According to SevenNet-0 (machine-learned potential), Ag2HgGeS3Te (Cm) (-1.5% biaxial strain in the (001) plane) has a lowest q = 0 optical phonon frequency ν_opt (minus sign if imaginary) of 22.57 1/cm.
According to rVV10, ZrP2O6F2 (P-3m1) has a lowest q = 0 optical phonon frequency ν_opt (minus sign if imaginary) of 23.71 1/cm.
At the SevenNet-0 (machine-learned potential) level, Pb5SeTe4 (R-3m) shows a lowest q = 0 optical phonon frequency ν_opt (minus sign if imaginary) of 28.03 1/cm.
At the DFT (PBEsol) level, MoBa3O6 (C2/m) shows a lowest q = 0 optical phonon frequency ν_opt (minus sign if imaginary) of 57.14 1/cm, a relative permittivity εr (electronic contribution, averaged over directions) of 4.949 and a long-wavelength index of refraction (isotropic average) of 2.225.